Simulation summary

Within PBEsol on rescaled r2SCAN geometries, cleavage fracture on a (0001) plane decorated with Se_Ru substitutional defects in Ru in P6₃/mmc, hexagonal (3.95 Se per nm² or 1 per 4 primitive cells of the plane, neutral cell, cut between atomic planes 2.13 Å apart) (remark: not checked against measurements) is found to have a change in the work of rigid separation from the pure host value, per selenium atom of -2.43 eV, an ideal cleavage strength (rigid separation, estimated at the opening where the r2SCAN stress peaks) of 31.8 GPa and a peak traction change Δσ_max/σ_max,0 relative to the pure crystal (estimated at the r²SCAN peak opening) of -24.4 %.